crystal & case & theory & remark & result \\
\hline
clean (-111) face of ZrO2 in the monoclinic phase & surface O atom (bonded to 2 Zr, and to Si of the adsorbate; 0.1 Å above the adsorbate-free surface's top heavy atom) beside reacted SiMe2Cl2 (split into C2H6ClSi (on O and Zr) and Cl (on Zr)), coverage 0.75 per nm² & HSE06 ΔSCF on r2SCAN+rVV10 geometries & its lab check passed, but had no case like this; other products may be lower & binding energy Eb of the oxygen 1s level with respect to the vacuum level of the surface without adsorbates (calibrated to one measured line) 536.24 eV; O 1s chemical shift referenced to the substrate's own O 1s line 1.06 eV \\
chlorinated α-Al2O3(0001), with 5.1 terminal Cl and 5.1 bridging OH per nm² & surface O atom (bonded to 3 Al, and to Hf of the adsorbate; 2.4 Å below the adsorbate-free surface's top heavy atom) beside the adsorbed product of the step O-H* + Hf(NEtMe)4 → O-Hf(NEtMe)3* + HNEtMe, coverage 0.73 per nm² & HSE06 ΔSCF on r2SCAN+rVV10 geometries & its lab check passed, but had no case like this; the product may have lower forms & binding energy Eb of the oxygen 1s level with respect to the vacuum level of the surface without adsorbates (calibrated to one measured line) 537.78 eV; O 1s chemical shift referenced to the substrate's own O 1s line -0.30 eV \\
wurtzite ZnO(10-10) fluorinated to 11.9 F/nm² & surface O atom (bonded to H and 3 Zn; 1.7 Å below the adsorbate-free surface's top heavy atom) beside reacted HF (split into F (on Zn) and H (on O)), coverage 0.75 per nm² & PBEsol ΔSCF on r2SCAN+rVV10 geometries & its lab check passed, but had no case like this; the surface is metastable, as it has a lower form; other products may be lower & binding energy Eb of the oxygen 1s level with respect to the vacuum level of the surface without adsorbates (calibrated to one measured line) 539.44 eV; O 1s chemical shift referenced to the substrate's own O 1s line 2.25 eV \\
hydroxylated (0001) slab of hexagonal La2O3 (OH coverage: 10.0 nm⁻²) & surface O atom (bonded to 2 La, and to Zr of the adsorbate; 0.2 Å below the adsorbate-free surface's top heavy atom) beside the adsorbed product of the step O-H* + Zr(NEtMe)4 → O-Zr(NEtMe)3* + HNEtMe, coverage 0.83 per nm² & HSE06 ΔSCF on r2SCAN+rVV10 geometries & its lab check passed, but had no case like this; one of several forms of this termination; the surface is metastable, as it has a lower form; the product may have lower forms; a little less sure, as it converged slowly & binding energy Eb of the oxygen 1s level with respect to the vacuum level of the surface without adsorbates (calibrated to one measured line) 532.66 eV \\
hydroxylated (010) surface of β-Ga2O3 with OH densities of 5.8 nm⁻² (terminal) and 5.8 nm⁻² (bridging) & surface O atom (bonded to 2 H and Ga; 0.1 Å below the adsorbate-free surface's top heavy atom) beside intact adsorbed MoF6, coverage 0.73 per nm² & r2SCAN ΔSCF on r2SCAN+rVV10 geometries & its lab check passed, but had no case like this; at best metastable, as a reacted form is lower; a bond of the surface opens & binding energy Eb of the oxygen 1s level with respect to the vacuum level of the surface without adsorbates (calibrated to one measured line) 539.72 eV; O 1s chemical shift referenced to the substrate's own O 1s line 3.98 eV; O 1s XPS shift due to initial-state effects, measured from the substrate's own peak 2.09 eV; final-state contribution to the O 1s core-level shift relative to the substrate peak 1.89 eV \\
W(110) with half a monolayer of O adsorbed at three-fold hollows in a (2×1) pattern & O atom (in ClMoO2; bonded to Mo, and to W of the surface; one of 2 alike) of the adsorbed product of the step MoO2Cl2 → MoO2Cl* + Cl*, coverage 0.88 per nm² & r2SCAN ΔSCF on r2SCAN+rVV10 geometries & its lab check passed, but had no case like this; the product may have lower forms & O 1s core-level binding energy relative to EF (calibrated against one experimental peak) 530.02 eV \\
TiO2(001) (anatase, hydroxylated, terminal OH at 4.7 nm⁻²) & surface O atom (bonded to H and 2 Ti; 1.1 Å below the adsorbate-free surface's top heavy atom) beside the adsorbed product of the step O-H* + TiCl4 → O-TiCl3* + HCl, coverage 0.78 per nm² & r2SCAN ΔSCF on r2SCAN+rVV10 geometries & its lab check passed, but had no case like this; the real surface's full reconstruction is left out; the product may have lower forms & binding energy Eb of the oxygen 1s level with respect to the vacuum level of the surface without adsorbates (calibrated to one measured line) 536.97 eV; O 1s chemical shift referenced to the substrate's own O 1s line 1.31 eV; O 1s XPS shift due to initial-state effects, measured from the substrate's own peak 0.18 eV; final-state contribution to the O 1s core-level shift relative to the substrate peak 1.13 eV \\
p(2×2)-O/Pt(111) (0.25 ML, fcc hollow) & surface O atom (bonded to 2 Pt, and to Ru of the adsorbate; 0.3 Å above the adsorbate-free surface's top heavy atom) beside the adsorbed product of the step Ru(dmbd)(CO)3 → Ru(dmbd)(CO)2* + CO* (dmbd = 2,3-dimethylbutadiene), coverage 0.94 per nm² & RPBE ΔSCF on r2SCAN+rVV10 geometries & its lab check passed, but had no case like this; the program warned about the relaxation's electronic state; the product may have lower forms & O 1s core-level binding energy relative to EF (calibrated against one experimental peak) 529.70 eV \\
(101) surface of α-cristobalite SiO2 with a single-silanol density of 4.9 nm⁻² & surface O atom (bonded to Si, and to Co of the adsorbate; 0.4 Å below the adsorbate-free surface's top heavy atom) beside the adsorbed product of the step O-H* + Co(iPr-amd)2 → O-Co(iPr-amd)* + HiPr-amd (iPr-amd = N,N'-diisopropylacetamidinato), coverage 0.61 per nm² & PBEsol ΔSCF on r2SCAN+rVV10 geometries & its lab check passed, but had no case like this; the product may have lower forms & binding energy Eb of the oxygen 1s level with respect to the vacuum level of the surface without adsorbates (calibrated to one measured line) 535.68 eV; O 1s chemical shift referenced to the substrate's own O 1s line -2.26 eV \\
amorphous InGaZnO4 surface with OH at an areal density of 6.9 nm⁻² & O atom (in C6H15O3Ti; bonded to H and Ti; accepting an H bond from O) of the adsorbed product of the step O-Ti(OiPr)3* + H2O → O-Ti(OH)(OiPr)2* + iPrOH (earlier: Ti(OiPr)4 binds at O-H and loses OiPr as iPrOH), coverage 0.86 per nm² & r2SCAN ΔSCF on r2SCAN+rVV10 geometries & its lab check passed, but had no case like this; one small patch, and a learned potential made the glass; the surface is metastable, as it has a lower form; the product may have lower forms & binding energy Eb of the oxygen 1s level with respect to the vacuum level of the surface without adsorbates (calibrated to one measured line) 535.91 eV; O 1s chemical shift referenced to the substrate's own O 1s line 1.36 eV; O 1s XPS shift due to initial-state effects, measured from the substrate's own peak 0.30 eV; final-state contribution to the O 1s core-level shift relative to the substrate peak 1.06 eV \\
clean (-111) face of HfO2 in the monoclinic phase & surface O atom (bonded to 2 Hf, and to Mg of the adsorbate; level with the adsorbate-free surface's top heavy atom) beside intact adsorbed MgCp2, coverage 0.76 per nm² & r2SCAN ΔSCF on r2SCAN+rVV10 geometries & its lab check passed, but had no case like this; partly dissociated, with a bond stretched by over 18% & binding energy Eb of the oxygen 1s level with respect to the vacuum level of the surface without adsorbates (calibrated to one measured line) 534.92 eV; O 1s chemical shift referenced to the substrate's own O 1s line -0.56 eV; O 1s XPS shift due to initial-state effects, measured from the substrate's own peak -0.81 eV; final-state contribution to the O 1s core-level shift relative to the substrate peak 0.25 eV \\
Ru(0001) slab with an ordered (2×2) overlayer of O adatoms in threefold hcp positions (¼ monolayer) & surface O atom (bonded to Ru, and to C of the adsorbate; 0.8 Å above the adsorbate-free surface's top heavy atom) beside reacted dicobalt hexacarbonyl tert-butylacetylene (split into C12H9Co2O6 (on O and Ru) and H (on Ru)), coverage 0.57 per nm² & RPBE ΔSCF on r2SCAN+rVV10 geometries & its lab check passed, but had no case like this; other products may be lower & O 1s core-level binding energy relative to EF (calibrated against one experimental peak) 530.63 eV \\
bare (0001) β-Si3N4 & O atom (bonded to C and Si, and to Si of the surface; O-C 1.45 Å, O-Si 1.99 Å, O-surface Si 1.65 Å) of intact adsorbed Si(OEt)4, coverage 0.67 per nm² & r2SCAN ΔSCF on r2SCAN+rVV10 geometries & its lab check passed, but had no case like this; the surface is metastable, as it has a lower form; partly dissociated, with a bond stretched by over 18% & binding energy Eb of the oxygen 1s level with respect to the vacuum level of the surface without adsorbates (calibrated to one measured line) 538.57 eV \\
bare In0.5Ga0.5As (110) substrate & O atom (bonded to H and C) of intact adsorbed acetic acid, coverage 0.69 per nm² & HSE06 ΔSCF on r2SCAN+rVV10 geometries & its lab check passed, but had no case like this; the alloy is an ordered stand-in; less sure, as electrons probably drifted into a level that the hole pulls down & binding energy Eb of the oxygen 1s level with respect to the vacuum level of the surface without adsorbates (calibrated to one measured line) 538.79 eV \\
p(2×2)-O/Ir(111) (0.25 ML, fcc hollow) & surface O atom (bonded to Ir, and to C of the adsorbate; 0.9 Å above the adsorbate-free surface's top heavy atom) beside intact adsorbed CF3, coverage 0.98 per nm² & PBEsol ΔSCF on r2SCAN+rVV10 geometries & its lab check passed, but had no case like this; a bond of the surface opens & O 1s core-level binding energy relative to EF (calibrated against one experimental peak) 531.13 eV \\
AlN(0001), with OH on three in four of the top Al atoms and H2O on the rest & surface O atom (bonded to Al, and to Si of the adsorbate; level with the adsorbate-free surface's top heavy atom) beside intact adsorbed SiH2Cl2, coverage 1.00 per nm² & r2SCAN ΔSCF on r2SCAN+rVV10 geometries & its lab check passed, but had no case like this; the slab has an unscreened polarization field; the surface is metastable, as it has a lower form; the slab's own field lowers the top's lines by roughly 0.55 eV against the substrate's; at best metastable, as a reacted form is lower; a bond of the surface opens & binding energy Eb of the oxygen 1s level with respect to the vacuum level of the surface without adsorbates (calibrated to one measured line) 535.52 eV \\
NH/TiN(111) (1 ML, bulk-continuation N sites) & O atom (in CO2; bonded to C; accepting 2 H bonds from N) of reacted CO2 (turned into CHNO2 (with NH from the slab, on Ti)), coverage 1.08 per nm² & r2SCAN ΔSCF on r2SCAN+rVV10 geometries & its lab check passed, but had no case like this; an idealized termination; other products may be lower & O 1s core-level binding energy relative to EF (calibrated against one experimental peak) 530.94 eV \\
clean Cu(100) & O atom (bonded to H and C) of intact adsorbed acetic acid, coverage 0.99 per nm² & r2SCAN ΔSCF on r2SCAN+rVV10 geometries & - & O 1s core-level binding energy relative to EF (calibrated against one experimental peak) 533.68 eV \\
bixbyite Y2O3(111) fluorinated to 3.1 bridge-bonded F atoms nm⁻² & surface O atom (bonded to H and 3 Y; 0.5 Å below the adsorbate-free surface's top heavy atom) beside reacted HCOOH (split into CHO2 (on Y) and H (on O)), coverage 0.52 per nm² & r2SCAN ΔSCF on r2SCAN+rVV10 geometries & its lab check passed, but had no case like this; other products may be lower & binding energy Eb of the oxygen 1s level with respect to the vacuum level of the surface without adsorbates (calibrated to one measured line) 536.68 eV; O 1s chemical shift referenced to the substrate's own O 1s line 2.71 eV; O 1s XPS shift due to initial-state effects, measured from the substrate's own peak 1.44 eV; final-state contribution to the O 1s core-level shift relative to the substrate peak 1.27 eV \\
amorphous Ta2O5 surface with OH at an areal density of 4.7 nm⁻² & surface O atom (bonded to Ta, and to Hf of the adsorbate; level with the adsorbate-free surface's top heavy atom) beside the adsorbed product of the step O-H* + O-Hf(NEtMe)3* → (O)2Hf(NEtMe)2* + HNEtMe (earlier: Hf(NEtMe)4 binds at O-H and loses NEtMe as HNEtMe), coverage 0.79 per nm² & PBEsol ΔSCF on r2SCAN+rVV10 geometries & its lab check passed, but had no case like this; one small patch, and a learned potential made the glass; the surface is metastable, as it has a lower form; the product may have lower forms & binding energy Eb of the oxygen 1s level with respect to the vacuum level of the surface without adsorbates (calibrated to one measured line) 534.81 eV; O 1s chemical shift referenced to the substrate's own O 1s line -0.53 eV \\
adsorbate-free (100) surface of Si0.5Ge0.5 with p(2×2)-ordered tilted dimers & O atom (in O3Ru; bonded to Ru, and to Si and Ge of the surface; one of 2 alike) of reacted RuO4 (split into ORu (on Ge and Si), 2 × O (on Ge and Si) and O (on Si)), coverage 0.82 per nm² & PBEsol ΔSCF on r2SCAN+rVV10 geometries & its lab check passed, but had no case like this; one random arrangement of the alloy; other products may be lower & binding energy Eb of the oxygen 1s level with respect to the vacuum level of the surface without adsorbates (calibrated to one measured line) 535.46 eV \\
bare GaN(10-10) & O atom (in C5HF6O2; bonded to C, and to Ga of the surface; O-C 1.38 Å, O-surface Ga 1.89 Å) of reacted hexafluoroacetylacetone (enol) (split into C5HF6O2 (on Ga and N) and H (on N)), coverage 1.01 per nm² & PBEsol ΔSCF on r2SCAN+rVV10 geometries & its lab check passed, but had no case like this; other products may be lower & binding energy Eb of the oxygen 1s level with respect to the vacuum level of the surface without adsorbates (calibrated to one measured line) 535.91 eV \\
amorphous Al2O3 layer between (001)-oriented TaN electrodes with an additional 4.8 oxygen atoms per square nanometre & O atom (bonded to 3 Al at 1.80 to 1.82 Å; 5.2 Å from the defect's centre; 3.8 Å into the amorphous Al2O3 from the electrode's outer plane) at an O vacancy (2.0 Å into the amorphous Al2O3 from the electrode's outer plane) in a stack & PBEsol ΔSCF on r2SCAN geometries & atoms' shifts narrowly missed their lab check; one small model of the interface; the stack has a lower, rebuilt form; includes a wider rearrangement of the stack; the oxide's binding energies are probably too high & Fermi-level-referenced O 1s binding energy (calibrated with one measured line) 532.44 eV \\
Mo(110) with half a monolayer of O adsorbed at three-fold hollows in a (2×1) pattern & O atom (in C11H19O2; bonded to C, and to 2 Mo of the surface; one of 2 alike) of reacted 2,2,6,6-tetramethyl-3,5-heptanedione (enol) (split into C11H19O2 (on Mo) and H (on O)), coverage 0.55 per nm² & RPBE ΔSCF on r2SCAN+rVV10 geometries & its lab check passed, but had no case like this; other products may be lower & O 1s core-level binding energy relative to EF (calibrated against one experimental peak) 532.09 eV \\